Simulation summary

Task: estimate the r2SCAN+U result for WO2 (tungsten dioxide) (Pmna).
Answer: net magnetisation per magnetic atom with non-collinear spins allowed 0.00 μB

Task: estimate the r2SCAN+U result for NbMoO4 (Cmmm).
Answer: net magnetisation per magnetic atom with non-collinear spins allowed 0.00 μB

Task: estimate the r2SCAN+U result for Na2BaMn(PO4)2 (P-3m1).
Answer: net magnetisation per magnetic atom with non-collinear spins allowed 0.00 μB

Q: What does r2SCAN+rVV10 give for MnRh2O5H (P-6m2)?
A: The net magnetisation per magnetic atom with non-collinear spins allowed is 0.00 μB.

Q: What does r2SCAN+U give for ZnCo2MnO4 (I-42m)?
A: The net magnetisation per magnetic atom with non-collinear spins allowed is 0.33 μB.

Q: What does r2SCAN+U give for BiCuO3 (Fd-3m)?
A: The net magnetisation per magnetic atom with non-collinear spins allowed is 0.00 μB.

Task: estimate the DFT-r2SCAN result for Mg2Ru2O7 (I4_122).
Answer: net magnetisation per magnetic atom with non-collinear spins allowed 0.00 μB